We ran PBE0-D3(BJ)//ωB97X-D3(BJ) on the gas-phase ligand-exchange reaction Hf(CH₃)I₃ + Al(CH₃)₃ → Hf(CH₃)₂I₂ + Al(CH₃)₂I (remark: not checked against measurements) and found that its enthalpy of reaction at 298 K is 20.8 kJ mol⁻¹.
When the gas-phase reaction Ga(CH₃)(OH)₂ + H₂O → Ga(OH)₃ + CH₄ is calculated with ωB97M-V//ωB97X-D3(BJ), the enthalpy of reaction at 298 K is -55.6 kJ mol⁻¹, the ΔrG(100 °C, 1 bar) is -45.2 kJ mol⁻¹, the ΔrG(200 °C, 1 bar) is -42.7 kJ mol⁻¹, the ΔrG(300 °C, 1 bar) is -40.2 kJ mol⁻¹ and the ΔrG(400 °C, 1 bar) is -37.7 kJ mol⁻¹.
We ran ωB97M-V//ωB97X-D3(BJ) on the gas-phase abstraction NbF5 + GeH3 → NbF4 + GeH3F (remark: this method missed its lab check on transition metals' reaction enthalpies) and found that its enthalpy of reaction at 298 K is -22.0 kJ mol⁻¹, its ΔrG(100 °C, 1 bar) is -27.9 kJ mol⁻¹, its ΔrG(200 °C, 1 bar) is -29.6 kJ mol⁻¹, its ΔrG(300 °C, 1 bar) is -31.2 kJ mol⁻¹ and its ΔrG(400 °C, 1 bar) is -32.8 kJ mol⁻¹.
When the gas-phase oxidative addition of N₂H₄ to RhH(CO)₃ to form RhH(NH₂)₂(CO)₃ is calculated with r2SCAN-D4//ωB97X-D3(BJ) (remark: the same calculation in ωB97M-V missed its lab check on transition metals' reaction enthalpies), the enthalpy of reaction at 298 K is -27.3 kJ mol⁻¹.